1. Ca$_{3}$InN$_{3}$ [No. 176], neutral H in an interstitial position (H$_{i}$), calculated in a cell of 28 atoms: PBEsol+D3(BJ) total magnetic moment per cell 0.937 Bohr magnetons, max. atomic spin moment m$_{s}$ 0.105 Bohr magnetons
2. Cd9Al2Zn13O24 [P3], far pair: HSE (remark: doubtful) total magnetic moment per cell 0.500 Bohr magnetons, max. atomic spin moment m$_{s}$ 0.046 Bohr magnetons
3. MgFePO5 [P1], neutral H interstitial, 32-atom cell: optB88-vdW (remark: doubtful) total magnetic moment per cell 0.172 Bohr magnetons, max. atomic spin moment m$_{s}$ 3.712 Bohr magnetons
4. La$_{2}$PbTiO$_{6}$ [No. 146], O-site F (F$_{O}$) (site 1 of 2), 1 of 24 replaced: WC total magnetic moment per cell 1 Bohr magnetons, max. atomic spin moment m$_{s}$ 0.432 Bohr magnetons
5. KNaLaNbO$_{5}$ [No. 129], Nb-site Ru (Ru$_{Nb}$), 1 of 4 replaced: optPBE-vdW total magnetic moment per cell 3.001 Bohr magnetons, max. atomic spin moment m$_{s}$ 1.828 Bohr magnetons
6. Cd$_{7}$Se$_{5}$Te$_{2}$ [No. 160], Cd-site In (In$_{Cd}$) (site 7 of 7), 1 of 21 replaced: HSE (remark: doubtful) total magnetic moment per cell 0.000 Bohr magnetons, max. atomic spin moment m$_{s}$ 0.000 Bohr magnetons
7. SrCaAl$_{4}$O$_{8}$ [No. 44], O-site N (N$_{O}$) (site 1 of 3), 1 of 24 replaced: optPBE-vdW total magnetic moment per cell 1 Bohr magnetons, max. atomic spin moment m$_{s}$ 0.521 Bohr magnetons
8. delafossite CuGaO$_{2}$, Ga-site Ru (Ru$_{Ga}$), 14.3% Ru-doped: mBJ total magnetic moment per cell 1 Bohr magnetons, max. atomic spin moment m$_{s}$ 0.829 Bohr magnetons
9. Cd6S4SeTe [R3], In substituting for Cd (next to 3 S and 1 Se), 1 in 12: rMS-RPBEl (remark: doubtful: the moment doesn't fit the electron count, so bands are partly filled on this k-mesh) total magnetic moment per cell 0.780 Bohr magnetons, max. atomic spin moment m$_{s}$ 0.222 Bohr magnetons
10. Hf3ZrS5Te3 [Pm], neutral Te vacancy (next to 1 Hf and 2 Zr), 24-atom cell: r²SCAN (remark: doubtful: the moment doesn't fit the electron count, so bands are partly filled on this k-mesh) total magnetic moment per cell 1.768 Bohr magnetons, max. atomic spin moment m$_{s}$ 0.331 Bohr magnetons
11. Rb$_{2}$TeBr$_{4}$I$_{2}$ [No. 87], neutral I vacancy (V$_{I}$), calculated in a cell of 36 atoms: DFT-LDA total magnetic moment per cell 1 Bohr magnetons, max. atomic spin moment m$_{s}$ 0.510 Bohr magnetons
12. beta′-MoO3 [P21/c], Lu substituting for Mo (site 1 of 2), 1 in 8: BEEF-vdW total magnetic moment per cell 3 Bohr magnetons, max. atomic spin moment m$_{s}$ 0.693 Bohr magnetons